gaseous GaBr3(C2H4)⁻, doublet, anion of: tribromo(ethylene)gallium
functional: ωB97X-D3(BJ)
Hirshfeld charge on the Ga atom: 0.30 e
Hirshfeld charge on each Br atom: -0.33 e
Hirshfeld charge on the ethylene ligand: -0.29 e
Hirshfeld spin population on the Ga atom: 0.08
Hirshfeld spin population on each Br atom: 0.01
Hirshfeld spin population on the ethylene ligand: 0.87

AlMe2(OiPr) adsorbed on bare CoSi2(111), ending in a Si-Co-Si trilayer, coverage 0.91 per nm², intact
functional: r2SCAN+rVV10
remark: at best metastable, as a reacted form is lower in r2SCAN+rVV10
deformation energy of the surface: 0.08 eV
deformation energy of the adsorbate: 1.55 eV
interaction energy of the deformed adsorbate and surface: -4.04 eV
nonlocal dispersion term of the adsorption energy: -0.61 eV

ZnInGaO4 (space group R3m), interstitial Mn
functional: HSE06 hybrid DFT
remark: a lower state may be missing; the guest may have taken a host atom's site; this method missed its lab check on levels
zero phonon line (hole capture at charge +2): 1.57 eV
relaxation energy (hole capture at charge +2): 1.97 eV

a rearranged form of amorphous Al2O3 with OH, after adsorbing 7.2 HCl per nm², 1.11 nm² cell
functional: r2SCAN+rVV10
remark: a rebuilt layer, which a real surface needn't reach; one patch of a glass that a learned potential made
mean Bader charge (added Cl bonded to 1 Al): -0.79 e
mean Cl-Al bond length (added Cl bonded to 1 Al): 2.230 Å

monoclinic HfO2 (space group P21/c), interstitial Co, charge 0, spin 1/2, about C1 symmetry
functional: PBEsol on HSE06 geometries
net spin on all the Co atoms: 1.06 electrons
net spin on all the Hf atoms: -0.11 electrons
net spin on all the O atoms: 0.06 electrons

dissociative electron ionisation of an isolated SiF3O molecule giving neutral SiOF2, F⁺ and 2 outgoing electrons
functional: ωB97M-V//ωB97X-D3(BJ)
remark: not checked against measurements
thermochemical threshold energy at 0 K: 21.63 eV

Sc-doped polar orthorhombic HfO2 (Pca2₁) with Sc on 6.25% of cation sites and charge-compensating vacancies on 1.56% of O sites, (111) film at +2% biaxial strain, one quasi-random Hf30Sc2O63 cell
functional: r2SCAN+rVV10
remark: not checked against measurements
lattice constant a: 5.269 Å
lattice constant b: 5.056 Å
lattice constant c: 5.094 Å

clean Mo(110) surface, MoCl5 adsorbed on a full inhibitor layer of 1-octanethiol (bound by OctSH → C8H17S* + ½ H2; 5.9 per nm²), 1.54 nm² cell
functional: r2SCAN+rVV10
remark: not checked against measurements; the adsorbed precursor is ionized, so this holds only at about one per cell
molecular adsorption energy (negative if bound): -1.28 eV

reaction GaH3(OH2)(g) + e⁻ → GaH3(g) + H2O⁺(g) + 2e⁻
functional: CCSD(T)//ωB97X-D3(BJ)
remark: not checked against measurements
thermochemical threshold energy at 0 K: 13.00 eV

bare RuAl (110) substrate, C atom (bonded to 3 H and N; C-N 1.47 Å; one of 6 alike) of intact adsorbed Ti(NMe2)4, coverage 1.00 per nm²
functional: PBEsol ΔSCF on r2SCAN+rVV10 geometries
remark: its lab check passed, but had no case like this
core-level C 1s binding energy (from the Fermi level, calibrated to one measured line): 285.36 eV

alpha-quartz SiO2, interstitial C atom, charge +1, spin 1/2, about C1 symmetry
functional: r2SCAN on HSE06 geometries
remark: a lower, rearranged state exists
net spin on all the C atoms: 0.21 electrons
net spin on all the O atoms: 0.59 electrons
net spin on all the Si atoms: 0.20 electrons

the reaction CCHCHCC(C)O* → CHCHCC(C)O* + C* on Ir(211)
functional: r2SCAN+rVV10//rev-vdW-DF2
remark: the same calculation in rev-vdW-DF2 missed its lab check
activation barrier from the adsorbed reactant: 1.20 eV

decomposition of adsorbed SiF(CH3)2 to adsorbed SiFCH3 and adsorbed CH3 on the W(110) surface
functional: harmonic transition-state theory on RPBE//rev-vdW-DF2
log10 of the forward rate constant in s⁻¹ (200 °C): 6.5
log10 of the forward rate constant in s⁻¹ (300 °C): 7.6
log10 of the forward rate constant in s⁻¹ (400 °C): 8.4
log10 of the backward rate constant in s⁻¹ (300 °C, per site at unit coverages): 4.0

gas-phase reaction Sc(Me-amd)Cp2 → Sc(CH3)Cp2 + CH3NCNCH3, Me-amd: N,N'-dimethylacetamidinate
functional: CCSD(T)//PBE0-D3(BJ)
remark: not checked against measurements
reaction enthalpy at 298 K: 307.3 kJ/mol

gas-phase dissociative ionization e⁻ + n-C5H12 → nBu + CH3⁺ + 2 e⁻, parent molecule: pentane
functional: PBE0-D3(BJ)//ωB97X-D3(BJ)
thermochemical threshold energy at 0 K: 13.66 eV

adatom of S on free-standing monolayer WS2 (2H) under 2% biaxial compression
functional: dielectric-dependent range-separated hybrid r2SCAN
most stable charge with Fermi level in mid gap: 0.00 e
highest stable charge: 0.00 e
lowest stable charge: -1 e

amorphous Ta2O5 with 4.7 OH per 100 Å² of surface, reaction O-H* + Mo(NMe2)4 → O-Mo(NMe2)3* + HNMe2 (with further changes of bonds; Mo(NMe2)4 = tetrakis(dimethylamido)molybdenum), 1.27 nm² cell, gas at 10 Pa
functional: transition-state theory on r2SCAN+rVV10
remark: this method missed its lab check on sticking probabilities; a spin crossing wasn't calculated; one patch of a glass that a learned potential made; other bonds change too; the path was followed in a higher electronic state; the slab has a lower form; with estimated vibrations
log10 of the net rate per site in s⁻¹, ignoring competing reactions (150 °C): 4.2
log10 of the net rate per site in s⁻¹, ignoring competing reactions (250 °C): 4.0
log10 of the net rate per site in s⁻¹, ignoring competing reactions (350 °C): 3.5
log10 of the net rate per site in s⁻¹, ignoring competing reactions (450 °C): 2.9

amorphous In-Ga oxide (In:Ga = 2:1), hydroxyl's O at interstitial H (charge +1)
functional: r2SCAN meta-GGA
remark: such values missed their lab check; a learned potential made the glass; some sites include a lasting rearrangement of the glass
size of the quadrupole coupling C_Q of ¹⁷O (mean over 8 sites): 5.05 MHz
size of the quadrupole coupling C_Q of ¹⁷O (lowest of 8 sites): 3.44 MHz
size of the quadrupole coupling C_Q of ¹⁷O (highest of 8 sites): 7.31 MHz
scatter (1σ) of the size of the quadrupole coupling C_Q of ¹⁷O (over 8 sites): 1.16 MHz
size of the quadrupole coupling C_Q of ¹⁷O (mean over the 3 sites where it's bonded to 3 In): 4.58 MHz
size of the quadrupole coupling C_Q of ¹⁷O (mean over the 3 sites where it's bonded to 1 In and 2 Ga): 4.74 MHz

breaking of the silicon-silicon bond in Si(OH)3-SiH3 (a molecular model of silicon) by the OH⁻ ion in water, 1 further explicit water, etchant at 1 mol/L, associative path
functional: ωB97M-V/SMD//B3LYP-D4
remark: this method missed its lab check; with so few waters the separated reactants lie too high, so the etchant seems too reactive
Gibbs energy of the product complex relative to the separated reactants (25 °C): -142.7 kJ/mol

HF on the clean diamond(100)-(2×1) surface with symmetric dimers, coverage 0.99 per nm², intact
functional: r2SCAN+rVV10
remark: a lower magnetic state wasn't used
net Bader charge on the adsorbate: -0.04 e
vacuum level shift on adsorption: 0.27 eV

gas-phase silyl group transfer between TaF5 and Si2H6 producing Ta(SiH3)F4 and SiH3F
functional: PBE0-D3(BJ)//ωB97X-D3(BJ)
remark: not checked against measurements
activation enthalpy at 298 K (from separated reactants, singlet path): 98.1 kJ/mol

cleavage of the Ge–O bond of Ge(OH)3-OH by HF in the presence of H3O⁺ in water, 3 further explicit waters, etchant at 1 mol/L, its parts already together, associative path
functional: LC-ωPBE-D3(BJ)/SMD//B3LYP-D4
remark: this method missed its lab check; the change with temperature is unreliable
log10 of the Eyring rate per bond in s⁻¹ (80 °C, 1 mol/L of preassociated etchant): 4.7

Mg in place of one Ru atom in the top plane of the Ru(10-10) surface
functional: RPBE on rescaled rev-vdW-DF2 geometries
remark: the same calculation in rev-vdW-DF2 missed its lab check on pure metals
substitution energy (Mg taken from solid Mg, Ru returned to solid Ru): -0.96 eV
segregation energy (from the like site 4.6 Å deep, negative if this site is favored): -1.57 eV

gaseous CCl3O, name: trichloromethoxy radical
functional: ωB97X-D3(BJ)
least positive Hirshfeld charge on one Cl atom: -0.02 e
most positive Hirshfeld charge on one Cl atom: 0.04 e
Hirshfeld charge on the C atom: 0.08 e
Hirshfeld charge on the O atom: -0.09 e
lowest Hirshfeld spin population on one Cl atom: 0.02
highest Hirshfeld spin population on one Cl atom: 0.19

clean Ta(110) surface, C atom (in C8H10O2Ru; bonded to 3 C and Ru; one of 2 alike) of the adsorbed product of the step Ru(dmbd)(CO)3 → Ru(dmbd)(CO)2* + CO* (dmbd = 2,3-dimethylbutadiene), coverage 0.81 per nm²
functional: PBEsol ΔSCF on r2SCAN+rVV10 geometries
remark: not checked against measurements; the product may have lower forms; a charge-transfer final state, so the main line may lie higher
core-level C 1s binding-energy shift (relative to C bonded to 3 C and Ru in gaseous Ru(dmbd)(CO)3, after adding the adsorbate-free surface's work function): -1.37 eV

gas-phase bond fission of SiOCl yielding SiO + Cl
functional: CCSD(T)//ωB97X-D3(BJ)
remark: not checked against measurements
bond dissociation energy at 0 K: 1.76 eV

gas-phase reaction SiF3(OEt) → SiF3(OH) + C2H4
functional: ωB97M(2)//PBE0-D3(BJ)
remark: not checked against measurements
reaction enthalpy at 298 K: 58.8 kJ/mol

amorphous oxide of In and Zn in the atomic ratio 1:1, Zn atom (neighbours O at 1.87, 1.91 and 2.00 Å; H at 1.63 Å; nearest metal Zn at 2.85 Å; 1.63 Å from the defect) at interstitial H (charge 0; as H on metal; nearest metals Zn at 1.6 Å, Zn at 1.9 Å, In at 2.4 Å, Zn at 3.1 Å and Zn at 3.2 Å)
functional: HSE06 on r2SCAN geometries
remark: a learned potential made the glass; the structure isn't a minimum in HSE06; the isotropic part lacks core polarization; this form is never the stable one in HSE06
isotropic ⁶⁷Zn hyperfine coupling: -49.7 MHz
principal ⁶⁷Zn hyperfine value (smallest in size): -25.3 MHz
principal ⁶⁷Zn hyperfine value (middle in size): -53.0 MHz
principal ⁶⁷Zn hyperfine value (largest in size): -70.7 MHz

gas-phase reaction GeMe3(CH2tBu) → GeMe3 + CH2tBu
functional: a collision-limit estimate on ωB97M-V//PBE0-D3(BJ)
remark: not checked against measurements
log10 of an upper bound on the high-pressure rate constant in s⁻¹ (200 °C): -15.4
log10 of an upper bound on the high-pressure rate constant in s⁻¹ (300 °C): -9.2
log10 of an upper bound on the high-pressure rate constant in s⁻¹ (400 °C): -4.8

amorphous In-Zn oxide (In:Zn = 1:5), O atom (bonded to 1 In and 3 Zn; 2.42 Å from the defect) at interstitial H (charge -1; as H on metal; nearest metals Zn at 1.6 Å, Zn at 1.7 Å, Zn at 2.7 Å, Zn at 2.8 Å and In at 2.8 Å)
functional: r2SCAN meta-GGA
remark: not checked against measurements; a learned potential made the glass; usually not the lowest form at this charge; without the cell's charged background, about 0.2 eV higher per unit of positive charge; with the core hole its sign may differ
initial-state O 1s binding-energy shift (relative to its element's mean in the defect-free film): 0.32 eV
initial-state O 1s binding-energy shift (relative to the same atom without the defect): -0.47 eV

gaseous Ru(C2H4), name: (ethylene)ruthenium
functional: ωB97M-V//ωB97X-D3(BJ)
ground-state spin multiplicity: 3

the reaction Al(Me-amd)(C2H5)* → Al(C2H5)* + Me-amd* on Al-terminated θ-CuAl2(001), Me-amd: N,N'-dimethylacetamidinate
functional: RPBE//rev-vdW-DF2
remark: this method puts whole depositions too far uphill
reaction energy (each species adsorbed separately): -0.19 eV